Computed values

* VWGe₂Si₂ [Amm2], neutral vanadium on the tungsten site, vs. pure elements, 36 atoms/cell: DFT (r2SCAN) formation enthalpy -0.39 eV
* BaSrTi₂O₆ [Cm], neutral vacancy on the titanium sublattice (site 1 of 2), vs. pure elements, 30 atoms/cell: DFT (PBEsol) (remark: doubtful: it includes the strain energy of another functional's geometry) formation enthalpy 15.13 eV
* SnSiO₄ [C222₁], neutral interstitial oxygen, vs. pure elements, 24 atoms/cell: PBEsol+D3(BJ) (remark: doubtful: it includes the strain energy of another functional's geometry) formation enthalpy 1.31 eV
* Ga₂AlSb₃ [P3m1], neutral interstitial gallium, vs. pure elements, 24 atoms/cell: DFT (PBE) (remark: doubtful) formation enthalpy 1.30 eV
* NbP [I4₁md], neutral lithium at an interstitial site, supercell of 36 atoms, under phosphorus-rich conditions: PET-OMat-S (machine-learned potential) formation enthalpy 1.01 eV
* Ga₃AlN₄ [P3m1], neutral fluorine at an interstitial site, vs. pure elements, 32 atoms/cell: PBE+D3(BJ) (remark: doubtful: it includes the strain energy of another functional's geometry) formation enthalpy 0.14 eV
* Si₂CGe [P3m1], neutral germanium on the silicon site (site 1 of 6), vs. pure elements, 36 atoms/cell: DFT (PBEsol) formation enthalpy 0.25 eV
* Mo₄Se₅S₃ [Cm], neutral vacancy on the selenium sublattice (site 2 of 5), vs. pure elements, 24 atoms/cell: PBE+D3(BJ) formation enthalpy 2.89 eV